Relaxed structures from a DFT study of the aqueous equilibrium [Sn(C6H4O2)(OH)2(H2O)2] + C6H6O2 ⇌ [Sn(C6H4O2)2(H2O)2] + 2 H2O; ligand, in any protonation state: catecholate

They can include metastable forms and fragments. Learned potentials proposed many of the starting structures.

A dissolved species (12 C, 12 H, 6 O and 1 Sn atoms, singlet), relaxed in B3LYP-D4 in a continuum of water:
31
pbc="F F F"
Sn 0.416 -0.34 0.426
O 0.217 -0.663 -1.591
C 1.235 -0.073 -2.269
C 1.348 -0.148 -3.659
C 2.419 0.479 -4.311
C 3.378 1.18 -3.574
C 3.275 1.261 -2.178
C 2.21 0.641 -1.522
O 2.069 0.695 -0.169
H 0.59 -0.7 -4.222
H 2.498 0.417 -5.399
H 4.213 1.67 -4.082
H 4.016 1.806 -1.588
O -1.077 -1.49 1.206
C -2.127 -0.717 1.597
C -3.257 -1.262 2.21
C -4.314 -0.426 2.596
C -4.239 0.952 2.371
C -3.107 1.507 1.759
C -2.049 0.683 1.368
O -0.931 1.172 0.772
H -3.299 -2.341 2.379
H -5.196 -0.86 3.074
H -5.063 1.604 2.672
H -3.035 2.583 1.578
O 1.237 0.039 2.465
O 1.57 -2.24 0.561
H 0.768 -0.413 3.19
H 2.184 -0.156 2.588
H 2.512 -2.169 0.323
H 1.537 -2.69 1.424

A dissolved species (12 C, 14 H, 7 O and 1 Sn atoms, singlet), relaxed in B3LYP-D4 in a continuum of water:
34
pbc="F F F"
Sn 0.971 -0.013 0.258
O -0.218 2.86 -1.841
C -1.093 3.005 -0.786
C -1.665 4.237 -0.465
C -2.543 4.341 0.618
C -2.845 3.209 1.381
C -2.271 1.976 1.057
C -1.394 1.851 -0.03
O -0.863 0.651 -0.37
H -1.414 5.112 -1.072
H -2.986 5.31 0.862
H -3.528 3.283 2.231
H -2.494 1.081 1.642
O 1.098 -1.462 -1.196
C 0.756 -2.679 -0.705
C 0.768 -3.831 -1.496
C 0.404 -5.067 -0.944
C 0.027 -5.152 0.4
C 0.013 -4.002 1.203
C 0.374 -2.765 0.663
O 0.38 -1.627 1.398
H 1.064 -3.748 -2.545
H 0.415 -5.962 -1.571
H -0.257 -6.115 0.832
H -0.278 -4.055 2.255
O 3.134 -0.538 0.646
O 1.329 1.309 1.719
O 1.895 1.347 -1.218
H -0.066 3.714 -2.278
H 3.582 -0.989 -0.091
H 3.714 0.198 0.91
H 0.502 1.659 2.087
H 2.295 0.9 -1.984
H 1.195 1.963 -1.574

A dissolved species (12 C, 14 H, 7 O and 1 Sn atoms, singlet), relaxed in B3LYP-D4 in a continuum of water:
34
pbc="F F F"
Sn 0.177 -0.378 -0.103
O 1.704 1.037 -0.142
C 2.272 1.15 1.078
C 3.312 2.047 1.34
C 3.869 2.126 2.624
C 3.387 1.309 3.652
C 2.343 0.406 3.402
C 1.783 0.321 2.126
O 0.773 -0.543 1.843
H 3.679 2.68 0.528
H 4.682 2.83 2.817
H 3.82 1.369 4.654
H 1.955 -0.239 4.194
O -1.853 -0.762 0.163
C -2.506 -0.673 -1.016
C -3.889 -0.85 -1.122
C -4.52 -0.747 -2.37
C -3.77 -0.464 -3.516
C -2.383 -0.284 -3.423
C -1.747 -0.387 -2.184
O -0.404 -0.222 -2.053
H -4.463 -1.069 -0.218
H -5.601 -0.888 -2.44
H -4.261 -0.382 -4.49
H -1.782 -0.062 -4.309
O 2.036 -1.469 -0.992
O -0.891 1.753 0.348
O -0.029 -2.697 0.022
H 1.871 -2.094 -1.719
H 2.657 -0.804 -1.337
H -0.347 2.425 0.789
H -1.691 1.656 0.891
H -0.859 -2.921 0.476
H 0.678 -3.173 0.489

A dissolved species (12 C, 12 H, 6 O and 1 Sn atoms, singlet), relaxed in B3LYP-D4 in a continuum of water:
31
pbc="F F F"
Sn -0.809 1.161 0.848
O -1.796 1.228 -0.947
C -2.225 -0.011 -1.308
C -2.893 -0.239 -2.512
C -3.321 -1.533 -2.843
C -3.078 -2.598 -1.97
C -2.404 -2.378 -0.76
C -1.976 -1.093 -0.42
O -1.321 -0.831 0.739
H -3.076 0.603 -3.184
H -3.845 -1.703 -3.786
H -3.411 -3.607 -2.225
H -2.207 -3.201 -0.067
O 1.078 0.729 -0.423
C 2.125 0.307 0.385
C 3.316 -0.208 -0.109
C 4.318 -0.577 0.797
C 4.108 -0.418 2.172
C 2.901 0.096 2.657
C 1.887 0.464 1.763
O 0.705 0.956 2.192
H 3.452 -0.316 -1.187
H 5.261 -0.984 0.425
H 4.891 -0.702 2.879
H 2.726 0.214 3.728
O -0.071 3.208 0.397
O -2.045 1.965 2.194
H 1.015 0.254 -1.271
H -0.746 3.91 0.432
H 0.396 3.317 -0.451
H -2.955 1.986 1.855

A dissolved species (12 C, 14 H, 7 O and 1 Sn atoms, singlet), relaxed in B3LYP-D4 in a continuum of water:
34
pbc="F F F"
Sn 0.962 -0.018 0.251
O -0.216 2.869 -1.834
C -1.087 3.012 -0.776
C -1.652 4.245 -0.445
C -2.529 4.346 0.64
C -2.838 3.21 1.394
C -2.27 1.976 1.06
C -1.394 1.854 -0.028
O -0.87 0.653 -0.377
H -1.395 5.123 -1.045
H -2.966 5.315 0.892
H -3.52 3.281 2.245
H -2.499 1.077 1.638
O 1.088 -1.471 -1.2
C 0.75 -2.688 -0.704
C 0.765 -3.842 -1.491
C 0.406 -5.077 -0.933
C 0.033 -5.159 0.412
C 0.017 -4.007 1.211
C 0.372 -2.77 0.665
O 0.376 -1.629 1.396
H 1.057 -3.761 -2.541
H 0.418 -5.974 -1.557
H -0.247 -6.121 0.848
H -0.271 -4.056 2.264
O 3.122 -0.537 0.656
O 1.314 1.305 1.712
O 1.89 1.332 -1.237
H -0.06 3.725 -2.266
H 3.549 -1.06 -0.044
H 3.715 0.213 0.837
H 0.509 1.795 1.947
H 2.274 0.882 -2.009
H 1.194 1.958 -1.583

A dissolved species with 12 outer waters (12 C, 36 H, 18 O and 1 Sn atoms, singlet), relaxed in B3LYP-D4 in a continuum of water:
67
pbc="F F F"
Sn -0.403 0.212 -0.28
O -0.481 -0.648 -2.174
C 0.511 -0.162 -2.961
C 0.813 -0.708 -4.211
C 1.862 -0.174 -4.974
C 2.611 0.9 -4.487
C 2.319 1.453 -3.231
C 1.272 0.931 -2.47
O 0.954 1.419 -1.242
H 0.222 -1.551 -4.577
H 2.089 -0.605 -5.952
H 3.429 1.316 -5.082
H 2.897 2.292 -2.836
O -1.8 -1.011 0.605
C -3.044 -0.47 0.571
C -4.163 -1.139 1.069
C -5.423 -0.526 1.012
C -5.561 0.748 0.454
C -4.44 1.424 -0.05
C -3.182 0.823 0.008
O -2.057 1.447 -0.435
H -4.038 -2.134 1.502
H -6.296 -1.053 1.404
H -6.543 1.225 0.407
H -4.531 2.422 -0.484
O 0.246 1.173 1.518
O 1.031 -1.299 0.23
H -0.164 0.792 2.359
H 1.242 1.15 1.649
H 1.982 -1.021 0.044
H 0.959 -1.607 1.185
O 2.302 -3.779 -2.491
H 2.364 -4.665 -2.878
H 1.346 -3.671 -2.236
O 4.335 -3.059 -0.85
H 4.336 -3.623 -0.062
H 3.578 -3.383 -1.404
O -1.179 -3.646 0.776
H -1.509 -2.716 0.732
H -0.464 -3.581 1.431
O -2.088 3.512 1.437
H -1.183 3.876 1.582
H -1.986 2.872 0.7
O 0.457 4.534 1.813
H 1.109 4.151 1.171
H 0.502 5.492 1.675
O 0.577 -2.107 2.691
H 0.002 -1.406 3.067
H 1.336 -2.167 3.292
O -0.889 0.162 3.646
H -0.45 0.444 4.463
H -1.729 0.702 3.597
O -0.322 -3.405 -1.902
H -0.559 -3.563 -0.96
H -0.425 -2.433 -2.02
O -3.007 1.764 3.327
H -2.671 2.442 2.683
H -3.24 2.262 4.125
O 2.891 1.156 1.757
H 3.252 0.485 1.133
H 3.291 0.974 2.62
O 2.29 3.381 0.125
H 2.709 2.778 0.77
H 1.799 2.754 -0.457
O 3.499 -0.582 -0.297
H 3.507 -0.101 -1.14
H 3.902 -1.476 -0.486

A dissolved species with 12 outer waters (12 C, 38 H, 19 O and 1 Sn atoms, singlet), relaxed in B3LYP-D4 in a continuum of water:
70
pbc="F F F"
Sn 0.513 -0.598 -0.078
O -0.919 2.506 -1.146
C -1.812 2.274 -0.135
C -2.434 3.325 0.545
C -3.369 3.064 1.553
C -3.697 1.742 1.873
C -3.066 0.688 1.204
C -2.11 0.935 0.21
O -1.482 -0.094 -0.409
H -2.184 4.353 0.27
H -3.847 3.895 2.075
H -4.435 1.529 2.65
H -3.285 -0.351 1.459
O 0.265 -2.172 -1.407
C -0.269 -3.256 -0.799
C -0.731 -4.363 -1.515
C -1.288 -5.454 -0.831
C -1.386 -5.435 0.563
C -0.93 -4.324 1.288
C -0.371 -3.234 0.618
O 0.077 -2.128 1.265
H -0.645 -4.362 -2.604
H -1.644 -6.319 -1.396
H -1.819 -6.284 1.095
H -1.005 -4.295 2.377
O 2.616 -1.016 -0.132
O 0.964 0.836 1.238
O 0.928 0.705 -1.776
H -0.441 3.382 -1.023
H 2.92 -1.647 -0.863
H 3.206 -0.197 -0.183
H 0.288 1.001 1.936
H 0.72 0.222 -2.635
H 0.248 1.43 -1.679
O 1.202 2.724 4.729
H 0.475 2.23 4.277
H 0.757 3.319 5.351
O -1.147 -1.353 3.557
H -0.706 -1.805 4.292
H -0.693 -1.683 2.739
O 2.933 4.04 3.061
H 3.821 3.792 3.359
H 2.315 3.567 3.675
O -2.31 -0.65 -4.43
H -2.624 -1.007 -3.559
H -2.617 0.269 -4.451
O -0.703 1.304 3.377
H -0.903 0.344 3.536
H -1.549 1.703 3.114
O -3.014 -1.663 -1.979
H -2.445 -1.124 -1.371
H -2.666 -2.565 -1.901
O 0.327 -0.933 -3.775
H -0.586 -0.774 -4.125
H 0.208 -1.596 -3.053
O 2.885 -1.595 -4.47
H 3.383 -0.78 -4.636
H 1.948 -1.305 -4.36
O 4.147 1.127 -0.249
H 4.405 1.309 -1.165
H 3.57 1.891 0.016
O 2.343 3.001 0.587
H 1.765 2.223 0.828
H 2.603 3.394 1.457
O 3.433 -2.648 -2.007
H 3.276 -2.26 -2.907
H 4.39 -2.791 -1.953
O 0.629 4.59 -0.77
H 0.276 5.263 -0.168
H 1.299 4.082 -0.236
